Relaxed structures from a DFT study of these cases:
- a 2-atom Zn cluster on bare GaN(10-10)
- a single Zn adatom on bare GaN(10-10)
- a 3-atom Zn cluster on bare GaN(10-10)
- a 4-atom Zn cluster on bare GaN(10-10)
- a 5-atom Zn cluster on bare GaN(10-10)
- a 6-atom Zn cluster on bare GaN(10-10)

They can include metastable forms and reference structures, such as a clean host or a free molecule. Learned potentials proposed many of the starting structures, and made any amorphous part.

A slab (Ga48N48Zn4), relaxed in r2SCAN+rVV10 with the first 48 atoms held:
100
Lattice="10.8451 0 0 -4.9375 9.0948 0 0 0 27.6" pbc="T T F"
N 8.517 0.959 2
N 0.464 2.475 2
N 3.256 3.991 2
N 6.048 5.507 2
N -2.005 7.022 2
N 0.787 8.538 2
Ga 1.319 0.9 2.248
Ga 4.111 2.416 2.248
Ga 6.903 3.932 2.248
Ga -1.15 5.448 2.248
Ga 1.642 6.964 2.248
Ga 4.434 8.479 2.248
Ga 6.825 0.746 2.797
Ga -1.228 2.262 2.797
Ga 1.564 3.778 2.797
Ga 4.356 5.293 2.797
Ga -3.697 6.809 2.797
Ga -0.904 8.325 2.797
N 3.105 0.939 2.882
N 5.898 2.455 2.882
N -2.156 3.97 2.882
N 0.637 5.486 2.882
N 3.429 7.002 2.882
N -4.624 8.518 2.882
N 7.118 0.207 4.729
N -0.935 1.723 4.729
N 1.857 3.238 4.729
N 4.649 4.754 4.729
N -3.404 6.27 4.729
N -0.612 7.786 4.729
Ga -0.011 0.02 4.779
Ga 2.781 1.536 4.779
Ga 5.573 3.052 4.779
Ga -2.48 4.567 4.779
Ga 0.312 6.083 4.779
Ga 3.105 7.599 4.779
N 1.699 0.199 5.649
Ga 8.215 1.514 5.622
N 4.491 1.715 5.649
Ga 0.162 3.03 5.622
N 7.284 3.231 5.649
Ga 2.955 4.546 5.622
N -0.77 4.747 5.649
Ga 5.747 6.062 5.622
N 2.023 6.263 5.649
Ga -2.306 7.578 5.622
N 4.815 7.778 5.649
Ga 0.486 9.093 5.622
Ga 1.399 0.765 7.504
N 8.518 0.957 7.471
Ga 4.188 2.274 7.51
N 0.453 2.474 7.486
Ga 6.977 3.795 7.494
N 3.26 3.993 7.484
Ga -1.073 5.306 7.51
N 6.049 5.505 7.471
Ga 1.712 6.822 7.503
N -2.01 7.02 7.485
Ga 4.509 8.343 7.491
N 0.794 8.546 7.486
Ga 6.835 0.783 8.387
N 3.092 0.965 8.412
Ga 9.581 2.274 8.387
N 5.896 2.485 8.402
Ga 1.547 3.804 8.351
N 8.664 3.988 8.401
Ga 4.358 5.328 8.369
N 0.621 5.511 8.412
Ga 7.119 6.828 8.369
N 3.419 7.029 8.384
Ga -0.916 8.354 8.351
N 6.204 8.541 8.384
N 7.141 0.217 10.247
N 9.886 1.71 10.247
N 4.681 4.737 10.233
N 7.438 6.235 10.233
Ga 0.01 0.017 10.256
Ga 2.799 1.504 10.349
Ga 5.59 3.001 10.282
N 1.87 3.215 10.26
Ga -2.448 4.525 10.281
Ga 0.331 6.051 10.349
Ga 3.097 7.579 10.256
N -0.599 7.761 10.26
Ga 5.366 0.143 10.874
Ga 0.073 3.158 10.874
Ga 2.896 4.691 10.859
Ga -2.395 7.707 10.859
N 1.681 0.189 11.13
N 4.5 1.721 11.147
N -0.782 4.743 11.144
N 2.041 6.272 11.13
N 4.813 7.781 11.097
N 7.288 3.22 11.224
Ga 5.718 6.117 11.175
Ga 8.22 1.507 11.364
Zn 6.69 4.333 12.7
Zn 4.255 8.813 12.762
Zn 5.377 6.759 13.826
Zn 6.437 4.864 15.176

A slab (Ga48N48Zn4), relaxed in r2SCAN+rVV10 with the first 48 atoms held:
100
Lattice="10.8451 0 0 -4.9375 9.0948 0 0 0 27.6" pbc="T T F"
N 8.517 0.959 2
N 0.464 2.475 2
N 3.256 3.991 2
N 6.048 5.507 2
N -2.005 7.022 2
N 0.787 8.538 2
Ga 1.319 0.9 2.248
Ga 4.111 2.416 2.248
Ga 6.903 3.932 2.248
Ga -1.15 5.448 2.248
Ga 1.642 6.964 2.248
Ga 4.434 8.479 2.248
Ga 6.825 0.746 2.797
Ga -1.228 2.262 2.797
Ga 1.564 3.778 2.797
Ga 4.356 5.293 2.797
Ga -3.697 6.809 2.797
Ga -0.904 8.325 2.797
N 3.105 0.939 2.882
N 5.898 2.455 2.882
N -2.156 3.97 2.882
N 0.637 5.486 2.882
N 3.429 7.002 2.882
N -4.624 8.518 2.882
N 7.118 0.207 4.729
N -0.935 1.723 4.729
N 1.857 3.238 4.729
N 4.649 4.754 4.729
N -3.404 6.27 4.729
N -0.612 7.786 4.729
Ga -0.011 0.02 4.779
Ga 2.781 1.536 4.779
Ga 5.573 3.052 4.779
Ga -2.48 4.567 4.779
Ga 0.312 6.083 4.779
Ga 3.105 7.599 4.779
N 1.699 0.199 5.649
Ga 8.215 1.514 5.622
N 4.491 1.715 5.649
Ga 0.162 3.03 5.622
N 7.284 3.231 5.649
Ga 2.955 4.546 5.622
N -0.77 4.747 5.649
Ga 5.747 6.062 5.622
N 2.023 6.263 5.649
Ga -2.306 7.578 5.622
N 4.815 7.778 5.649
Ga 0.486 9.093 5.622
Ga 1.392 0.763 7.498
N 8.533 0.969 7.478
Ga 4.174 2.29 7.492
N 0.47 2.475 7.476
Ga 6.983 3.799 7.494
N 3.249 3.998 7.485
Ga -1.079 5.303 7.508
N 6.045 5.502 7.473
Ga 1.725 6.81 7.513
N -2.02 7.015 7.48
Ga 4.518 8.342 7.504
N 0.788 8.532 7.483
Ga 6.832 0.759 8.332
Ga -0.923 8.331 8.337
N 3.101 0.954 8.411
Ga -1.22 2.307 8.385
N 5.887 2.46 8.384
Ga 1.529 3.808 8.386
N 8.661 3.992 8.407
Ga 4.348 5.344 8.378
N 0.611 5.516 8.398
Ga 7.111 6.818 8.389
N 3.417 7.044 8.397
N -4.622 8.547 8.399
N 7.142 0.184 10.248
N -0.916 1.71 10.235
Ga 5.582 3.059 10.216
N 1.854 3.219 10.242
N 4.669 4.752 10.223
N 7.437 6.249 10.242
Ga 2.781 1.537 10.265
Ga -2.421 4.566 10.314
Ga 0.324 6.002 10.34
Ga 3.169 7.546 10.34
N -0.61 7.757 10.254
Ga 5.862 9.057 10.283
Ga 5.371 0.099 10.839
Ga 8.174 1.643 10.874
Ga 2.886 4.688 10.862
Ga -2.392 7.675 10.883
N 2.023 6.266 11.109
N 1.698 0.206 11.174
N 4.507 1.714 11.155
N 7.269 3.233 11.162
N -0.77 4.729 11.154
N 4.833 7.78 11.16
Ga 0.124 3.096 11.292
Ga 5.718 6.135 11.311
Zn 1.085 1.361 12.737
Zn 6.327 4.275 12.745
Zn 4.714 2.409 13.074
Zn 2.826 1.554 14.474

A slab (Ga48N48Zn4), relaxed in r2SCAN+rVV10 with the first 48 atoms held:
100
Lattice="10.8451 0 0 -4.9375 9.0948 0 0 0 27.6" pbc="T T F"
N 8.517 0.959 2
N 0.464 2.475 2
N 3.256 3.991 2
N 6.048 5.507 2
N -2.005 7.022 2
N 0.787 8.538 2
Ga 1.319 0.9 2.248
Ga 4.111 2.416 2.248
Ga 6.903 3.932 2.248
Ga -1.15 5.448 2.248
Ga 1.642 6.964 2.248
Ga 4.434 8.479 2.248
Ga 6.825 0.746 2.797
Ga -1.228 2.262 2.797
Ga 1.564 3.778 2.797
Ga 4.356 5.293 2.797
Ga -3.697 6.809 2.797
Ga -0.904 8.325 2.797
N 3.105 0.939 2.882
N 5.898 2.455 2.882
N -2.156 3.97 2.882
N 0.637 5.486 2.882
N 3.429 7.002 2.882
N -4.624 8.518 2.882
N 7.118 0.207 4.729
N -0.935 1.723 4.729
N 1.857 3.238 4.729
N 4.649 4.754 4.729
N -3.404 6.27 4.729
N -0.612 7.786 4.729
Ga -0.011 0.02 4.779
Ga 2.781 1.536 4.779
Ga 5.573 3.052 4.779
Ga -2.48 4.567 4.779
Ga 0.312 6.083 4.779
Ga 3.105 7.599 4.779
N 1.699 0.199 5.649
Ga 8.215 1.514 5.622
N 4.491 1.715 5.649
Ga 0.162 3.03 5.622
N 7.284 3.231 5.649
Ga 2.955 4.546 5.622
N -0.77 4.747 5.649
Ga 5.747 6.062 5.622
N 2.023 6.263 5.649
Ga -2.306 7.578 5.622
N 4.815 7.778 5.649
Ga 0.486 9.093 5.622
Ga 1.386 0.759 7.49
N 8.512 0.968 7.494
Ga 4.193 2.287 7.493
N 0.46 2.469 7.469
Ga 6.984 3.784 7.51
N 3.249 3.993 7.482
Ga -1.083 5.311 7.491
N 6.055 5.507 7.488
Ga 1.725 6.825 7.504
N -2.003 7.027 7.477
Ga 4.505 8.347 7.512
N 0.789 8.536 7.48
Ga 6.8 0.759 8.39
N 3.095 0.957 8.364
Ga -1.222 2.293 8.393
N 5.88 2.476 8.409
Ga 1.526 3.789 8.373
N -2.16 4.001 8.408
Ga 4.337 5.326 8.351
N 0.612 5.502 8.378
Ga -3.7 6.845 8.364
N 3.414 7.032 8.414
Ga -0.909 8.352 8.374
N -4.632 8.547 8.409
Ga 2.803 1.526 10.196
N 1.839 3.212 10.22
Ga 0.346 6.042 10.242
N -0.604 7.768 10.219
Ga 10.826 0.012 10.305
N 7.112 0.184 10.279
N -0.913 1.734 10.254
Ga 5.608 3.021 10.311
Ga 8.387 4.505 10.298
N 4.669 4.727 10.254
N -3.378 6.244 10.257
Ga 3.117 7.576 10.354
Ga 8.157 1.644 10.882
Ga 2.866 4.659 10.856
Ga 5.674 6.207 10.875
Ga -2.345 7.669 11.027
N 1.712 0.217 11.14
N 4.479 1.714 11.096
N 7.289 3.227 11.147
N 2.01 6.242 11.114
N 4.826 7.786 11.141
Ga 5.414 0.017 11.193
N -0.755 4.728 11.189
Ga 0.166 3.018 11.369
Zn -1.108 5.899 12.674
Zn 1.453 1.511 12.794
Zn 3.882 1.456 13.006
Zn -0.441 8.159 13.322

A slab (Ga48N48Zn4), relaxed in r2SCAN+rVV10 with the first 48 atoms held:
100
Lattice="10.8451 0 0 -4.9375 9.0948 0 0 0 27.6" pbc="T T F"
N 8.517 0.959 2
N 0.464 2.475 2
N 3.256 3.991 2
N 6.048 5.507 2
N -2.005 7.022 2
N 0.787 8.538 2
Ga 1.319 0.9 2.248
Ga 4.111 2.416 2.248
Ga 6.903 3.932 2.248
Ga -1.15 5.448 2.248
Ga 1.642 6.964 2.248
Ga 4.434 8.479 2.248
Ga 6.825 0.746 2.797
Ga -1.228 2.262 2.797
Ga 1.564 3.778 2.797
Ga 4.356 5.293 2.797
Ga -3.697 6.809 2.797
Ga -0.904 8.325 2.797
N 3.105 0.939 2.882
N 5.898 2.455 2.882
N -2.156 3.97 2.882
N 0.637 5.486 2.882
N 3.429 7.002 2.882
N -4.624 8.518 2.882
N 7.118 0.207 4.729
N -0.935 1.723 4.729
N 1.857 3.238 4.729
N 4.649 4.754 4.729
N -3.404 6.27 4.729
N -0.612 7.786 4.729
Ga -0.011 0.02 4.779
Ga 2.781 1.536 4.779
Ga 5.573 3.052 4.779
Ga -2.48 4.567 4.779
Ga 0.312 6.083 4.779
Ga 3.105 7.599 4.779
N 1.699 0.199 5.649
Ga 8.215 1.514 5.622
N 4.491 1.715 5.649
Ga 0.162 3.03 5.622
N 7.284 3.231 5.649
Ga 2.955 4.546 5.622
N -0.77 4.747 5.649
Ga 5.747 6.062 5.622
N 2.023 6.263 5.649
Ga -2.306 7.578 5.622
N 4.815 7.778 5.649
Ga 0.486 9.093 5.622
Ga 1.397 0.756 7.508
N 8.521 0.955 7.48
Ga 4.18 2.282 7.493
N 0.476 2.481 7.482
Ga 6.972 3.81 7.49
N 3.268 3.999 7.478
Ga -1.08 5.315 7.495
N 6.044 5.514 7.48
Ga 1.719 6.82 7.504
N -2.017 7.018 7.475
Ga 4.52 8.327 7.513
N 0.774 8.53 7.481
Ga 6.816 0.748 8.337
Ga -1.226 2.274 8.342
N 3.104 0.971 8.404
N 5.897 2.464 8.389
Ga 1.577 3.813 8.372
N 8.68 3.979 8.405
Ga 4.338 5.342 8.4
N 0.613 5.5 8.396
Ga 7.124 6.848 8.404
N 3.402 7.038 8.402
Ga -0.947 8.337 8.374
N -4.639 8.559 8.404
Ga 5.564 3.05 10.215
N 1.878 3.223 10.241
Ga 8.359 4.578 10.244
N 4.645 4.745 10.229
N -3.394 6.27 10.229
N -0.613 7.761 10.235
N 7.137 0.177 10.253
Ga 2.756 1.47 10.297
N -0.919 1.694 10.259
Ga 0.378 6.078 10.273
Ga 3.151 7.521 10.346
Ga -4.901 9.032 10.35
Ga 5.356 0.089 10.866
Ga 8.154 1.626 10.875
Ga 0.122 3.139 10.877
N 2.012 6.255 11.147
N 4.825 7.757 11.13
N 1.716 0.19 11.153
N 4.51 1.71 11.167
N 7.272 3.229 11.16
Ga 2.917 4.638 11.19
N -0.77 4.74 11.165
Ga 5.715 6.136 11.163
Ga -2.358 7.639 11.233
Zn 3.999 2.981 12.68
Zn 6.511 4.324 12.746
Zn -1.392 5.874 12.704
Zn 8.138 4.889 14.558

A slab (Ga48N48Zn4), relaxed in r2SCAN+rVV10 with the first 48 atoms held:
100
Lattice="10.8451 0 0 -4.9375 9.0948 0 0 0 27.6" pbc="T T F"
N 8.517 0.959 2
N 0.464 2.475 2
N 3.256 3.991 2
N 6.048 5.507 2
N -2.005 7.022 2
N 0.787 8.538 2
Ga 1.319 0.9 2.248
Ga 4.111 2.416 2.248
Ga 6.903 3.932 2.248
Ga -1.15 5.448 2.248
Ga 1.642 6.964 2.248
Ga 4.434 8.479 2.248
Ga 6.825 0.746 2.797
Ga -1.228 2.262 2.797
Ga 1.564 3.778 2.797
Ga 4.356 5.293 2.797
Ga -3.697 6.809 2.797
Ga -0.904 8.325 2.797
N 3.105 0.939 2.882
N 5.898 2.455 2.882
N -2.156 3.97 2.882
N 0.637 5.486 2.882
N 3.429 7.002 2.882
N -4.624 8.518 2.882
N 7.118 0.207 4.729
N -0.935 1.723 4.729
N 1.857 3.238 4.729
N 4.649 4.754 4.729
N -3.404 6.27 4.729
N -0.612 7.786 4.729
Ga -0.011 0.02 4.779
Ga 2.781 1.536 4.779
Ga 5.573 3.052 4.779
Ga -2.48 4.567 4.779
Ga 0.312 6.083 4.779
Ga 3.105 7.599 4.779
N 1.699 0.199 5.649
Ga 8.215 1.514 5.622
N 4.491 1.715 5.649
Ga 0.162 3.03 5.622
N 7.284 3.231 5.649
Ga 2.955 4.546 5.622
N -0.77 4.747 5.649
Ga 5.747 6.062 5.622
N 2.023 6.263 5.649
Ga -2.306 7.578 5.622
N 4.815 7.778 5.649
Ga 0.486 9.093 5.622
Ga 1.399 0.765 7.504
N 8.518 0.957 7.471
Ga 4.188 2.274 7.51
N 0.453 2.474 7.485
Ga 6.977 3.794 7.494
N 3.26 3.993 7.484
Ga -1.073 5.306 7.509
N 6.049 5.505 7.471
Ga 1.712 6.822 7.504
N -2.009 7.02 7.484
Ga 4.508 8.342 7.492
N 0.794 8.547 7.485
Ga 1.546 3.804 8.348
Ga -0.917 8.354 8.348
Ga 6.835 0.782 8.386
N 3.093 0.966 8.413
Ga 9.581 2.273 8.386
N 5.896 2.485 8.402
N 8.665 3.988 8.402
Ga 4.357 5.328 8.368
N 0.621 5.511 8.413
Ga 7.119 6.827 8.368
N 3.419 7.028 8.386
N 6.205 8.54 8.386
N 7.141 0.218 10.246
N 9.888 1.709 10.246
N 4.679 4.736 10.232
N 7.44 6.235 10.232
Ga 0.01 0.016 10.258
Ga 5.59 3.001 10.281
N 1.87 3.214 10.255
Ga -2.446 4.526 10.28
Ga 0.329 6.05 10.35
Ga 3.096 7.579 10.258
N -0.598 7.762 10.255
Ga 2.799 1.504 10.35
Ga 5.364 0.142 10.872
Ga 0.074 3.158 10.872
Ga 2.893 4.69 10.857
Ga -2.394 7.707 10.857
N 1.681 0.189 11.131
N 4.502 1.723 11.146
N -0.781 4.742 11.147
N 2.041 6.272 11.131
N 4.814 7.78 11.1
N 7.292 3.217 11.221
Ga 5.718 6.112 11.171
Ga 8.219 1.507 11.357
Zn 6.699 4.315 12.707
Zn 4.253 8.817 12.767
Zn 5.386 6.736 13.781
Zn 6.421 4.857 15.174

A slab (Ga48N48Zn4), relaxed in PBEsol with the first 48 atoms held:
100
Lattice="10.8451 0 0 -4.9375 9.0948 0 0 0 27.6" pbc="T T F"
N 8.517 0.959 2
N 0.464 2.475 2
N 3.256 3.991 2
N 6.048 5.507 2
N -2.005 7.022 2
N 0.787 8.538 2
Ga 1.319 0.9 2.248
Ga 4.111 2.416 2.248
Ga 6.903 3.932 2.248
Ga -1.15 5.448 2.248
Ga 1.642 6.964 2.248
Ga 4.434 8.479 2.248
Ga 6.825 0.746 2.797
Ga -1.228 2.262 2.797
Ga 1.564 3.778 2.797
Ga 4.356 5.293 2.797
Ga -3.697 6.809 2.797
Ga -0.904 8.325 2.797
N 3.105 0.939 2.882
N 5.898 2.455 2.882
N -2.156 3.97 2.882
N 0.637 5.486 2.882
N 3.429 7.002 2.882
N -4.624 8.518 2.882
N 7.118 0.207 4.729
N -0.935 1.723 4.729
N 1.857 3.238 4.729
N 4.649 4.754 4.729
N -3.404 6.27 4.729
N -0.612 7.786 4.729
Ga -0.011 0.02 4.779
Ga 2.781 1.536 4.779
Ga 5.573 3.052 4.779
Ga -2.48 4.567 4.779
Ga 0.312 6.083 4.779
Ga 3.105 7.599 4.779
N 1.699 0.199 5.649
Ga 8.215 1.514 5.622
N 4.491 1.715 5.649
Ga 0.162 3.03 5.622
N 7.284 3.231 5.649
Ga 2.955 4.546 5.622
N -0.77 4.747 5.649
Ga 5.747 6.062 5.622
N 2.023 6.263 5.649
Ga -2.306 7.578 5.622
N 4.815 7.778 5.649
Ga 0.486 9.093 5.622
Ga 1.386 0.759 7.494
N 8.512 0.968 7.496
Ga 4.193 2.286 7.498
N 0.46 2.469 7.472
Ga 6.985 3.785 7.514
N 3.249 3.993 7.483
Ga -1.083 5.311 7.496
N 6.055 5.507 7.491
Ga 1.724 6.824 7.508
N -2.004 7.027 7.479
Ga 4.505 8.346 7.516
N 0.788 8.536 7.484
Ga 6.8 0.759 8.395
N 3.094 0.959 8.375
Ga -1.222 2.292 8.4
N 5.881 2.477 8.418
Ga 1.528 3.789 8.378
N -2.159 4.001 8.418
Ga 4.337 5.326 8.356
N 0.612 5.503 8.39
Ga -3.699 6.846 8.372
N 3.413 7.032 8.422
Ga -0.912 8.351 8.382
N -4.632 8.549 8.417
Ga 2.803 1.525 10.211
N 1.838 3.212 10.229
N -0.607 7.768 10.229
Ga 10.825 0.01 10.315
N 7.112 0.183 10.285
N -0.911 1.734 10.266
Ga 5.611 3.022 10.32
Ga 8.386 4.507 10.309
N 4.668 4.726 10.262
Ga 0.346 6.044 10.257
N -3.377 6.245 10.262
Ga 3.117 7.575 10.362
Ga 8.153 1.649 10.884
Ga 2.863 4.665 10.859
Ga 5.672 6.212 10.874
N 4.482 1.717 11.115
N 2.008 6.248 11.139
Ga -2.346 7.665 11.063
Ga 5.41 0.016 11.191
N 1.709 0.218 11.159
N 7.287 3.232 11.168
N -0.754 4.729 11.214
N 4.822 7.79 11.161
Ga 0.169 3.018 11.375
Zn -1.145 5.93 12.66
Zn 1.45 1.511 12.8
Zn 3.87 1.47 13.022
Zn -0.468 8.187 13.326

A slab (Ga48N48Zn4), relaxed in rev-vdW-DF2 with the first 48 atoms held:
100
Lattice="10.8451 0 0 -4.9375 9.0948 0 0 0 27.6" pbc="T T F"
N 8.517 0.959 2
N 0.464 2.475 2
N 3.256 3.991 2
N 6.048 5.507 2
N -2.005 7.022 2
N 0.787 8.538 2
Ga 1.319 0.9 2.248
Ga 4.111 2.416 2.248
Ga 6.903 3.932 2.248
Ga -1.15 5.448 2.248
Ga 1.642 6.964 2.248
Ga 4.434 8.479 2.248
Ga 6.825 0.746 2.797
Ga -1.228 2.262 2.797
Ga 1.564 3.778 2.797
Ga 4.356 5.293 2.797
Ga -3.697 6.809 2.797
Ga -0.904 8.325 2.797
N 3.105 0.939 2.882
N 5.898 2.455 2.882
N -2.156 3.97 2.882
N 0.637 5.486 2.882
N 3.429 7.002 2.882
N -4.624 8.518 2.882
N 7.118 0.207 4.729
N -0.935 1.723 4.729
N 1.857 3.238 4.729
N 4.649 4.754 4.729
N -3.404 6.27 4.729
N -0.612 7.786 4.729
Ga -0.011 0.02 4.779
Ga 2.781 1.536 4.779
Ga 5.573 3.052 4.779
Ga -2.48 4.567 4.779
Ga 0.312 6.083 4.779
Ga 3.105 7.599 4.779
N 1.699 0.199 5.649
Ga 8.215 1.514 5.622
N 4.491 1.715 5.649
Ga 0.162 3.03 5.622
N 7.284 3.231 5.649
Ga 2.955 4.546 5.622
N -0.77 4.747 5.649
Ga 5.747 6.062 5.622
N 2.023 6.263 5.649
Ga -2.306 7.578 5.622
N 4.815 7.778 5.649
Ga 0.486 9.093 5.622
Ga 1.389 0.755 7.514
N 8.514 0.968 7.508
Ga 4.194 2.282 7.518
N 0.461 2.47 7.487
Ga 6.985 3.781 7.532
N 3.248 3.992 7.499
Ga -1.08 5.307 7.515
N 6.054 5.508 7.504
Ga 1.726 6.82 7.527
N -2.003 7.027 7.494
Ga 4.508 8.342 7.535
N 0.787 8.536 7.498
Ga 6.805 0.757 8.421
N 3.094 0.959 8.417
Ga -1.22 2.287 8.432
Ga 1.531 3.784 8.416
Ga 4.34 5.32 8.39
N 0.613 5.503 8.429
Ga -3.698 6.841 8.405
Ga -0.91 8.345 8.416
N 5.88 2.477 8.456
N -2.16 3.999 8.453
N 3.414 7.031 8.459
N -4.632 8.549 8.456
N 7.118 0.184 10.321
Ga 2.804 1.515 10.272
N -0.909 1.734 10.309
N 1.835 3.209 10.282
N 4.667 4.726 10.308
Ga 0.342 6.039 10.312
N -3.379 6.247 10.304
N -0.607 7.769 10.281
Ga 10.833 0.007 10.37
Ga 5.609 3.015 10.377
Ga 8.388 4.507 10.358
Ga 3.121 7.571 10.414
Ga 2.864 4.658 10.943
Ga 8.16 1.643 10.967
Ga 5.677 6.203 10.963
Ga -2.343 7.656 11.143
Ga 5.415 0.021 11.231
N 1.71 0.219 11.244
N 4.478 1.713 11.199
N 7.286 3.235 11.244
N 2.005 6.251 11.214
N 4.823 7.793 11.239
N -0.762 4.738 11.28
Ga 0.158 3.025 11.436
Zn -1.173 5.912 12.795
Zn 1.41 1.522 12.918
Zn 3.873 1.545 13.173
Zn -0.284 8.187 13.455

A slab (Ga48N48Zn4), relaxed in PBEsol with the first 48 atoms held:
100
Lattice="10.8451 0 0 -4.9375 9.0948 0 0 0 27.6" pbc="T T F"
N 8.517 0.959 2
N 0.464 2.475 2
N 3.256 3.991 2
N 6.048 5.507 2
N -2.005 7.022 2
N 0.787 8.538 2
Ga 1.319 0.9 2.248
Ga 4.111 2.416 2.248
Ga 6.903 3.932 2.248
Ga -1.15 5.448 2.248
Ga 1.642 6.964 2.248
Ga 4.434 8.479 2.248
Ga 6.825 0.746 2.797
Ga -1.228 2.262 2.797
Ga 1.564 3.778 2.797
Ga 4.356 5.293 2.797
Ga -3.697 6.809 2.797
Ga -0.904 8.325 2.797
N 3.105 0.939 2.882
N 5.898 2.455 2.882
N -2.156 3.97 2.882
N 0.637 5.486 2.882
N 3.429 7.002 2.882
N -4.624 8.518 2.882
N 7.118 0.207 4.729
N -0.935 1.723 4.729
N 1.857 3.238 4.729
N 4.649 4.754 4.729
N -3.404 6.27 4.729
N -0.612 7.786 4.729
Ga -0.011 0.02 4.779
Ga 2.781 1.536 4.779
Ga 5.573 3.052 4.779
Ga -2.48 4.567 4.779
Ga 0.312 6.083 4.779
Ga 3.105 7.599 4.779
N 1.699 0.199 5.649
Ga 8.215 1.514 5.622
N 4.491 1.715 5.649
Ga 0.162 3.03 5.622
N 7.284 3.231 5.649
Ga 2.955 4.546 5.622
N -0.77 4.747 5.649
Ga 5.747 6.062 5.622
N 2.023 6.263 5.649
Ga -2.306 7.578 5.622
N 4.815 7.778 5.649
Ga 0.486 9.093 5.622
Ga 1.399 0.757 7.513
N 8.521 0.954 7.483
Ga 4.18 2.28 7.499
N 0.477 2.482 7.486
Ga 6.973 3.809 7.495
N 3.267 3.999 7.482
Ga -1.078 5.315 7.501
N 6.044 5.513 7.481
Ga 1.717 6.819 7.511
N -2.015 7.019 7.478
Ga 4.519 8.327 7.516
N 0.772 8.53 7.486
Ga 6.815 0.747 8.345
Ga -1.225 2.273 8.349
N 3.104 0.973 8.419
N 5.897 2.465 8.398
Ga 1.576 3.813 8.383
N 8.68 3.979 8.412
Ga 4.339 5.342 8.403
N 0.611 5.501 8.412
Ga 7.123 6.848 8.404
N 3.402 7.038 8.41
Ga -0.947 8.337 8.386
N -4.64 8.559 8.41
Ga 5.568 3.05 10.229
N 4.649 4.747 10.236
N -3.396 6.27 10.227
N 7.138 0.173 10.263
Ga 2.76 1.471 10.321
N -0.917 1.69 10.267
N 1.88 3.223 10.259
Ga 8.357 4.576 10.252
Ga 0.374 6.077 10.298
N -0.617 7.759 10.255
Ga 3.152 7.519 10.355
Ga -4.9 9.029 10.357
Ga 5.353 0.096 10.876
Ga 8.152 1.629 10.878
Ga 0.118 3.142 10.885
N 1.711 0.191 11.175
N 4.51 1.717 11.191
N 7.274 3.233 11.179
Ga 2.92 4.642 11.19
N -0.777 4.741 11.191
Ga 5.719 6.136 11.166
N 2.014 6.259 11.168
Ga -2.367 7.637 11.234
N 4.825 7.758 11.15
Zn 4.073 3.044 12.7
Zn -1.478 5.847 12.721
Zn 6.508 4.34 12.769
Zn 8.123 4.839 14.628

A slab (Ga48N48Zn4), relaxed in rev-vdW-DF2 with the first 48 atoms held:
100
Lattice="10.8451 0 0 -4.9375 9.0948 0 0 0 27.6" pbc="T T F"
N 8.517 0.959 2
N 0.464 2.475 2
N 3.256 3.991 2
N 6.048 5.507 2
N -2.005 7.022 2
N 0.787 8.538 2
Ga 1.319 0.9 2.248
Ga 4.111 2.416 2.248
Ga 6.903 3.932 2.248
Ga -1.15 5.448 2.248
Ga 1.642 6.964 2.248
Ga 4.434 8.479 2.248
Ga 6.825 0.746 2.797
Ga -1.228 2.262 2.797
Ga 1.564 3.778 2.797
Ga 4.356 5.293 2.797
Ga -3.697 6.809 2.797
Ga -0.904 8.325 2.797
N 3.105 0.939 2.882
N 5.898 2.455 2.882
N -2.156 3.97 2.882
N 0.637 5.486 2.882
N 3.429 7.002 2.882
N -4.624 8.518 2.882
N 7.118 0.207 4.729
N -0.935 1.723 4.729
N 1.857 3.238 4.729
N 4.649 4.754 4.729
N -3.404 6.27 4.729
N -0.612 7.786 4.729
Ga -0.011 0.02 4.779
Ga 2.781 1.536 4.779
Ga 5.573 3.052 4.779
Ga -2.48 4.567 4.779
Ga 0.312 6.083 4.779
Ga 3.105 7.599 4.779
N 1.699 0.199 5.649
Ga 8.215 1.514 5.622
N 4.491 1.715 5.649
Ga 0.162 3.03 5.622
N 7.284 3.231 5.649
Ga 2.955 4.546 5.622
N -0.77 4.747 5.649
Ga 5.747 6.062 5.622
N 2.023 6.263 5.649
Ga -2.306 7.578 5.622
N 4.815 7.778 5.649
Ga 0.486 9.093 5.622
Ga 1.399 0.752 7.529
N 8.52 0.954 7.497
Ga 4.184 2.278 7.518
N 0.476 2.482 7.499
Ga 6.973 3.805 7.516
N 3.268 4 7.498
Ga -1.078 5.31 7.519
N 6.043 5.514 7.5
Ga 1.721 6.816 7.528
N -2.017 7.018 7.493
Ga 4.521 8.323 7.535
N 0.774 8.531 7.499
Ga 6.816 0.747 8.379
N 3.104 0.97 8.449
Ga -1.225 2.271 8.382
N 5.895 2.468 8.443
Ga 1.578 3.808 8.411
Ga 4.343 5.335 8.445
N 0.612 5.501 8.444
Ga 7.127 6.841 8.444
N 3.403 7.037 8.45
Ga -0.943 8.332 8.415
N -4.639 8.558 8.449
N 8.679 3.981 8.452
N 7.137 0.173 10.306
N -0.917 1.691 10.309
Ga 5.571 3.045 10.299
N 1.885 3.225 10.297
Ga 8.362 4.57 10.314
N 4.647 4.748 10.3
Ga 0.372 6.068 10.341
N -3.395 6.272 10.288
N -0.622 7.756 10.296
Ga 2.766 1.467 10.359
Ga 3.151 7.519 10.408
Ga -4.901 9.033 10.409
Ga 5.357 0.082 10.957
Ga 8.158 1.619 10.964
Ga 0.127 3.132 10.964
Ga 5.718 6.142 11.246
N 2.005 6.264 11.243
N 4.818 7.771 11.228
N 1.71 0.205 11.251
N 4.508 1.711 11.26
N 7.277 3.231 11.257
Ga 2.916 4.638 11.261
N -0.772 4.739 11.259
Ga -2.363 7.641 11.306
Zn 3.956 2.969 12.836
Zn -1.417 5.877 12.838
Zn 6.538 4.372 12.893
Zn 8.273 4.71 14.811
